Q: What does r²SCAN give for a substitutional N atom neighboring C in an interstitial position in silicon (net spin 0 μB at charge +1 and 1 μB at charge 0)?
A: The mass-weighted displacement ΔQ between the charge states (+1/0) is 1.75 amu^½ Å and the largest displacement of an atom between the charge states (+1/0) is 0.31 Å.

Task: estimate the HISS result for substitutional Mg on the Ga site neighboring a Ga vacancy in monoclinic gallium oxide (on the Ga site with 4 O neighbours at a mean 1.84 Å and the Ga site with 6 O neighbours at a mean 2.00 Å, net spin 2 μB at charge -2 and 1 μB at charge -3, in a metastable form at charge -2) (remark: the pair isn't bound at some charges; an unsure charge correction; its two charges lie on unlike sites).
Answer: mass-weighted displacement ΔQ between the charge states (-2/-3) 2.97 amu^½ Å and largest displacement of an atom between the charge states (-2/-3) 0.18 Å

Q: What does HISS give for Ba on Hf's site next to Ta on Hf's site in monoclinic HfO2 [P21/c] (net spin 0 μB at charge +1 and 1 μB at charge 0) (remark: one charge is never the lowest (negative U))?
A: The mass-weighted displacement ΔQ between the charge states (+1/0) is 4.52 amu^½ Å and the largest displacement of an atom between the charge states (+1/0) is 0.43 Å.

Task: estimate the HSE06 result for substitutional P on the C site neighboring a C vacancy in 4H-silicon carbide (on the hexagonal site of C and the hexagonal site of C, net spin 1 μB at charge 0 and 0 μB at charge -1) (remark: one charge is never the lowest (negative U)).
Answer: mass-weighted displacement ΔQ between the charge states (0/-1) 2.74 amu^½ Å and largest displacement of an atom between the charge states (0/-1) 0.45 Å